Simulation summary

| formula | space group | case | theory | remark | result |
|---|---|---|---|---|---|
| γ-In2Se3 | P61 | - | HSE06 + SOC | - | intrinsic Seebeck coefficient along the a axis at 900 K -940 μV K⁻¹; Seebeck coefficient along c at zero doping and T = 900 K -965 μV K⁻¹ |
| amorphous Bi35Ti24Al10Te31 oxide | - | - | r2SCAN | a learned potential made the glass | static dielectric constant 23.072 |
| amorphous Al0.6Sr0.4O1.3 on InAs | - | - | r2SCAN | a learned potential made the glass; this method failed its lab check | gate insulator density ρ_ins 3.455 g/cm^3; gate dielectric optical permittivity ε_opt 2.726 |
| rutile (TiO₂) | - | substitutional Re on the Ti site (ReTi) | r2SCAN with HSE06 band edges | - | trap level Et − Ev (+3/+2) 1.93 eV; trap depth Ec − Et (+3/+2) 1.45 eV; trap level Et − Ev (+2/+1) 2.26 eV; trap depth Ec − Et (+2/+1) 1.13 eV; trap level Et − Ev (+1/0) 2.31 eV; donor ionization energy (+1/0) 1.07 eV |
| Au(111)/Si-terminated RuSi(111) (caesium chloride type) | - | - | r2SCAN+rVV10 | - | contact angle 39 degrees |
| CuZnRuO₄ | #74 | - | r2SCAN + SOC | - | magnetocrystalline anisotropy constant 1.50 MJ/m³; magnetocrystalline anisotropy (MCA) 0.36 meV per magnetic atom; μ₀H_K 12 T; dimensionless magnetic hardness (κ) 4.52; theoretical maximum energy product 18 kJ/m³ |
| Nb2Mn3Pt | R-3m | - | r2SCAN + SOC | - | orbital moment μL of Nb for spins parallel to [0.50 1 −0.17] -0.004 Bohr magnetons; orbital moment μL of Mn for spins parallel to [0.50 1 −0.17] 0.024 Bohr magnetons |
| Eu₂BrClF₂ | #99 | - | r2SCAN + SOC | - | magnetocrystalline anisotropy constant 0.61 MJ/m³; magnetocrystalline anisotropy (MCA) 0.23 meV per magnetic atom |
| AuAlS₂ | #194 | - | r2SCAN + SOC | - | undoped electrical conductivity over relaxation time along the a axis at 900 K 0.00013 ×10¹⁸ per Ω m s; σc/τ (undoped, 900 K) 0.00017 ×10¹⁸ per Ω m s |
| BaAuSb | #109 | - | r2SCAN+rVV10 | - | magnitude of e²qQ/h at the Au site 617 MHz; highest Au NQR frequency 309 MHz |
| HgCd₃Te₄ | #215 | substitutional Gd on the Hg site (GdHg) | r2SCAN+rVV10 with HSE06 band edges | further charges may be stable; 4f levels left out | trap level Et − Ev (+1/0) 1.11 eV; donor ionization energy (+1/0) 0.01 eV |
| Sr₁₂Al₁₄O₃₃ | #82 | - | r2SCAN | signs depend on the cell's orientation | SHG coefficient d14 0.10 pm/V |
| Yb2Se3 | Fddd | - | r2SCAN+rVV10 | - | energy of the lowest plasmon mode 16.06 eV; spectral extent of optical hyperbolicity 0.00 eV |
| RhSi2O(PO4)3 | P321 | at 600 K | r2SCAN | - | lattice thermal conductivity κL 1.9 W/m-K; lattice thermal conductivity at a grain size of 100 nm 1.8 W/m-K; heat-capacity-weighted anharmonic phonon linewidth as a percentage of frequency 3.9 |
| MnCoGe | P3m1 | - | r2SCAN + SOC | - | magnetocrystalline anisotropy constant 0.19 MJ/m³; magnetocrystalline anisotropy (MCA) 0.023 meV per magnetic atom |
| In₀.₁₂Se₀.₈₈ glass | - | - | r2SCAN | - | static dielectric constant 10.911 |
| Ba₃Ag₂Au | #65 | 197Au Mössbauer spectroscopy | r2SCAN | - | electric quadrupole splitting at the gold nucleus 0.06 mm/s |
| CrNi2Ir | Pmm2 | - | r2SCAN + SOC | - | orbital magnetic moment of chromium with spins along the b axis 0.010 Bohr magnetons |
| IrGe₄(0001) [P3₁21]/Hf₂N₂S(0001) [P3̄m1] interface | - | - | r2SCAN+rVV10 | this method failed a lab check: work of separation | ideal work of separation (W_sep) 1.51 J/m2 |
| AuInP₂ | #12 | 197Au Mössbauer spectroscopy | r2SCAN | - | electric quadrupole splitting at the gold nucleus -3.95 mm/s; Au-site Vzz -36.9 ×10²¹ V/m²; gold electric field gradient (EFG) asymmetry parameter 0.23 |
| AgAsO₂ | #5 | - | r2SCAN | - | square root of the a-axis mean-square displacement of O at 298 K 0.141 Å; r.m.s. amplitude of vibration of oxygen parallel to the b axis at 298 K 0.114 Å; r.m.s. amplitude of thermal vibration of O along the c-axis at T = 298 K 0.117 Å |
| CsAu₃Se₂ | #164 | - | GW (G₀W₀@r2SCAN) | - | calculated band gap 3.03 eV |
| C₈H₆N₂O₂ | #2 | - | r2SCAN+rVV10 shifted to the HSE06 gap | - | Abbe coefficient 5.0 |
| SrCrO₃ | #11 | - | r2SCAN | - | slowest magnon speed 17 km s⁻¹ |
| BaAgSF | #129 | substitutional Sr on the Ag site (SrAg), at the chemical potential limit most favorable to the defect | r2SCAN with HSE06 band edges | further charges may be stable | energy of formation for net charge +1 with the electron chemical potential at the VBM 0.69 eV |
| Pt₂MnIn | #139 | - | r2SCAN + SOC | - | platinum orbital moment m_orb for S ∥ c 0.038 Bohr magnetons; manganese orbital moment m_orb for S ∥ c 0.037 Bohr magnetons; orbital moment of Mn for a-axis magnetisation 0.024 Bohr magnetons |
| La4IrAl | F-43m | 193Ir Mössbauer spectrum | r2SCAN | - | electric quadrupole splitting at the iridium nucleus 4.00 mm/s; Ir-site Vzz 25.9 ×10²¹ V/m²; iridium electric field gradient (EFG) asymmetry parameter 0.00 |
| Bi2WO6 | Pca21 | interstitial W, in the growth that favours it most | r2SCAN with HSE06 band edges | - | defect formation energy at mid-gap -1.41 eV |
| TaIr₂Cu | #139 | - | r2SCAN | - | magnitude of e²qQ/h at the Ir site 320 MHz; highest Ir NQR frequency 160 MHz |
| PbSb2Te4 | R-3m | 121Sb Mössbauer spectrum | r2SCAN+rVV10 | - | Sb Mössbauer quadrupole coupling constant e²qQ 0.20 mm/s; Sb-site Vzz -0.46 ×10²¹ V/m²; antimony electric field gradient (EFG) asymmetry parameter 0.00 |
| Rb4AgAuSb2 | C2/m | 197Au Mössbauer spectrum | r2SCAN+rVV10 | - | electric quadrupole splitting at the gold nucleus -5.10 mm/s; Au-site Vzz -48.1 ×10²¹ V/m²; gold electric field gradient (EFG) asymmetry parameter 0.02 |
| amorphous W78Ti22 | - | - | r2SCAN | a learned potential made the glass | Young's modulus of elasticity 159.222 GPa |